Simulation summary

CrMoN2 (space group P63/mmc) (+2.4% isotropic strain within the (0001) plane) was studied in DFT (PBEsol), where its strain perpendicular to the (0001) plane equals -1.273 %.